First-principles data

| Formula | Symmetry | Theory | Remark | Result | measured |
|---|---|---|---|---|---|
| VAgAu6 | P4/mmm | r2SCAN | - | states at the Fermi level 0.64 per eV per atom | - |
| MgGa4 | I4/mmm | r2SCAN | - | nearest neighbours (Ga–Ga) 2.41 Å; nearest neighbours (Mg–Ga) 3.19 Å | - |
| MgHf2Zr2 | C2/c | r2SCAN | - | mean Bader charge (Mg) 1.39 e; mean Bader charge (Hf) -0.78 e; mean Bader charge (Zr) 0.08 e | - |
| La6Pd5Ag | Immm | r2SCAN | - | volume 25 Å³ per atom | - |
| V6RuGe | Pm-3 | r2SCAN | - | nearest neighbours (V–V) 2.34 Å; nearest neighbours (V–Ru) 2.64 Å; nearest neighbours (V–Ge) 2.65 Å | - |
| Np3(SH)S5 | Cmc2_1 | r2SCAN | - | electrons per atom (filled shells, Np 6d) 2.1; electrons per atom (filled shells, Np 5f) 4.0; band centre from the Fermi level (filled shells, Np 5f) -1.07 eV; electrons per atom (filled shells, H 1s) 0.5; band centre from the Fermi level (filled shells, H 1s) -6.37 eV; electrons per atom (filled shells, S 3p) 4.5 | - |
| Fe3Pt | Pmmm | r2SCAN | - | reflectance (450 nm) 56 %; reflectance (550 nm) 58 %; reflectance (633 nm) 58 %; reflectance (650 nm) 59 % | - |
| FeNi2 | Immm | r2SCAN | - | formation energy -0.1 eV per atom | - |
| Ag2Zn5Ga4 | C2/m | r2SCAN | - | mean Bader basin volume (Ag) 19.3 Å³; mean Bader basin volume (Zn) 15.4 Å³; mean Bader basin volume (Ga) 17.6 Å³ | - |
| MnCo5Ga4 | P4/mmm | r2SCAN | metallic, and in good metals electrons carry most of the heat | bulk over shear modulus 1.92; longitudinal sound speed 5.79 km/s; transverse sound speed 3.21 km/s; mean sound speed 3.58 km/s; Debye temperature 469 K; minimum lattice thermal conductivity 1.3 W/(m K) | - |
| Sr2Al3Ge | R-3m | r2SCAN | - | unscreened plasma energy of free electrons 4.44 eV; least unscreened plasma energy over polarisations 4.05 eV; lowest plasmon 12.96 eV; plasmonic quality −ε1/ε2 at 633 nm 0.57; sunlight absorbed by an opaque piece 36 %; daylight through a 10 nm film 25 % | - |
| RbTlCaF4 | I4mm | r2SCAN | - | electron density of states mass 3.4 m_e; effective density of conduction states at 300 K 1.6e+20 per cm³; distance to the next conduction band 1.79 eV; hole mass 1.9 m_e; hole density of states mass 6.0 m_e; effective density of valence states at 300 K 3.7e+20 per cm³ | - |
| YCo2RhSi2 | Imma | r2SCAN | - | elastic constant (C11) 348 GPa; elastic constant (C12) 113 GPa; elastic constant (C13) 137 GPa; elastic constant (C22) 341 GPa; elastic constant (C23) 87.3 GPa; elastic constant (C33) 321 GPa | - |
| Hf3ZrFe4 | P4/mmm | r2SCAN | metallic, and in good metals electrons carry most of the heat | bulk over shear modulus 1.90; longitudinal sound speed 4.69 km/s; transverse sound speed 2.61 km/s; mean sound speed 2.90 km/s; Debye temperature 346 K; minimum lattice thermal conductivity 0.88 W/(m K) | - |
| V2CAs | P6_3/mmc | r2SCAN | - | mean Bader basin volume (V) 8.6 Å³; mean Bader basin volume (C) 11.3 Å³; mean Bader basin volume (As) 18.6 Å³ | - |
| Na2CuInF8 | P-1 | r2SCAN | - | mean Bader basin volume (Na) 8.0 Å³; mean Bader basin volume (Cu) 9.0 Å³; mean Bader basin volume (In) 11.6 Å³; mean Bader basin volume (F) 14.5 Å³ | - |
| rock-salt cuprous chloride | - | r2SCAN | - | mean Bader charge (Cu) 0.68 e; mean Bader charge (Cl) -0.68 e | - |
| RbWSbO6 | Ima2 | r2SCAN | - | electrons per atom (filled shells, Rb 4p) 6.0; band centre from the valence band top (filled shells, Rb 4p) -8.68 eV; electrons per atom (filled shells, W 5d) 3.1; band centre from the valence band top (filled shells, W 5d) -4.23 eV; electrons per atom (filled shells, Sb 5s) 0.6; band centre from the valence band top (filled shells, Sb 5s) -8.10 eV | - |
| PdCuZn6 | R-3m | r2SCAN | - | states at the Fermi level per eV per atom of its element (Pd 4d) 0.15; states at the Fermi level per eV per atom of its element (Cu 3d) 0.052; states at the Fermi level per eV per atom of its element (Zn 3d) 0.005 | - |
| SnMo5O8 | P2_1/c | r2SCAN+U | - | electron density of states mass 11 m_e; effective density of conduction states at 300 K 8.6e+20 per cm³; distance to the next conduction band of its spin 0.00 eV; hole mass 8.6 m_e; hole density of states mass 10 m_e; effective density of valence states at 300 K 8.1e+20 per cm³ | - |
| SrZn2Al2 | I4/mmm | r2SCAN | - | mean Bader charge (Sr) 1.34 e; mean Bader charge (Zn) -1.19 e; mean Bader charge (Al) 0.52 e | - |
| Ag2SnSbS4 | Pmn2_1 | r2SCAN+rVV10 | - | reflectance (450 nm) 44 %; reflectance (550 nm) 45 %; reflectance (633 nm) 42 %; reflectance (650 nm) 41 % | - |
| CsLiSr2I6 | R3 | r2SCAN+rVV10 | - | mean Bader basin volume (Cs) 41.1 Å³; mean Bader basin volume (Li) 4.8 Å³; mean Bader basin volume (Sr) 20.8 Å³; mean Bader basin volume (I) 58.6 Å³ | - |
| CdBr2 | R-3m | r2SCAN+rVV10 | - | shear modulus 10.4 GPa; Young's modulus 26.9 GPa; Poisson ratio 0.29; density 5.24 g/cm³; hydrostatic bulk modulus 19.4 GPa; universal anisotropy index 1.6 | CdBr2 (hexagonal): density = 5.19 g/cm³ (298 K) |